First-principles data

Crystal & Space group & Functional & Result \\
\hline
C$_{11}$H$_{12}$O$_{5}$S & P$\bar{1}$ & r²SCAN+rVV10 & field gradient Vzz (S) -1.82 ×10²¹ V/m²; field gradient's asymmetry (S) 0.26; quadrupole coupling size (S) 3.06 MHz; highest NQR line (S) 1.55 MHz \\
Ba$_{4}$LuMn$_{3}$O$_{12}$ & R$\bar{3}$m & r²SCAN+U & field gradient Vzz (Lu) 3.13 ×10²¹ V/m²; field gradient's asymmetry (Lu) 0.00; quadrupole coupling size (Lu) 264 MHz; highest NQR line (Lu) 56.5 MHz \\
B20 NiSi & P2$_{1}$3 & r2SCAN meta-GGA & field gradient Vzz (Ni) 0.72 ×10²¹ V/m²; field gradient's asymmetry (Ni) 0.00; quadrupole coupling size (Ni) 2.81 MHz; highest NQR line (Ni) 1.40 MHz; field gradient Vzz (Si) -1.33 ×10²¹ V/m²; field gradient's asymmetry (Si) 0.00 \\
NiO$_{2}$Rh & Pmmm & r²SCAN+U & field gradient Vzz (Ni) -19.2 ×10²¹ V/m²; field gradient's asymmetry (Ni) 0.03; quadrupole coupling size (Ni) 75.1 MHz; highest NQR line (Ni) 37.5 MHz; field gradient Vzz (Rh) 9.38 ×10²¹ V/m²; field gradient's asymmetry (Rh) 0.41 \\
ThCoC2 & Amm2 & r2SCAN meta-GGA & field gradient Vzz (Th) -20.3 ×10²¹ V/m²; field gradient's asymmetry (Th) 0.15; quadrupole coupling size (Th) 1527 MHz; highest NQR line (Th) 456 MHz; field gradient Vzz (Co) 4.41 ×10²¹ V/m²; field gradient's asymmetry (Co) 0.07 \\
Br$_{6}$KPbV & P$\bar{3}$1c & r²SCAN+U+rVV10 & field gradient Vzz (V) 6.99 ×10²¹ V/m²; field gradient's asymmetry (V) 0.00; quadrupole coupling size (V) 8.79 MHz; highest NQR line (V) 1.88 MHz; field gradient Vzz (Br) -17.2 ×10²¹ V/m²; field gradient's asymmetry (Br) 0.87 \\
B$_{6}$Sc$_{2}$Y & P6/mmm & r2SCAN meta-GGA & field gradient Vzz (Y) 0.30 ×10²¹ V/m²; field gradient's asymmetry (Y) 0.00; field gradient Vzz (Sc) 1.04 ×10²¹ V/m²; field gradient's asymmetry (Sc) 0.00; quadrupole coupling size (Sc) 5.51 MHz; highest NQR line (Sc) 1.18 MHz \\
La$_{2}$Pd$_{5}$Zn$_{3}$ & Ibam & r2SCAN meta-GGA & field gradient Vzz (La) -1.83 ×10²¹ V/m²; field gradient's asymmetry (La) 0.29; quadrupole coupling size (La) 9.14 MHz; highest NQR line (La) 1.94 MHz \\